Calculated properties

Q: What does r²SCAN give for a (11-20) slab of C4 Si3 Ti1 (#156) (7.8 Å film)?
A: The EA is 3.79 eV.

Task: estimate the GGA-PBEsol result for the (110) surface of L10 CoNi (P4/mmm) (5.1 Å film).
Answer: total magnetic moment per atom 1.29 μB per atom

Q: What does r²SCAN give for Al1 B1 N1 P1 (#156)?
A: The calculated band gap is 1.60 eV.

Q: What does r²SCAN give for As incorporated on the Ge sublattice (site 4 of 6) in Ge2 Si1 Sn1 (#25) (8.33% As)?
A: The a is 4.145 angstrom, the unit cell dimension b is 4.172 angstrom, the unit-cell parameter c is 17.47 angstrom, the avg. dopant–NN distance (4 neighbors) is 2.524 angstrom and the volumetric strain based on volume per atom is 0.955 %.

Q: What does GGA-PBE give for a slab cut parallel to the (110) plane of Ni1 Pt1 (about 12 Å thick ({100} on the underlying cubic axes), with Cu for the outermost Pt)?
A: The mean density of states in a window of roughly ±0.2 eV centred on E_F is 1.460 states/eV per atom, the electron spin polarization in an energy window around E_F is -62.31 % and the largest atomic spin magnetic moment is 0.733 μB.

Q: What does GGA-PBE give for a (0001) slab of hcp rhodium (19.5 Å film) (remark: doubtful: it includes the strain energy of another functional's geometry)?
A: The surface formation energy is 1.97 J/m2.

Task: estimate the WC result for a (100) film of TiSi (about 7 Å thick, with V for the outermost Ti).
Answer: mean density of states in a window of roughly ±0.2 eV centred on E_F 0.886 states/eV per atom, electron spin polarization in an energy window around E_F 14.32 % and largest atomic spin magnetic moment 0.209 μB

Task: estimate the r²SCAN result for Bi substituting for Si in MoSi (P213) (6.25% Bi).
Answer: mean density of states in a window of roughly ±0.4 eV centred on E_F 0.605 states/eV per atom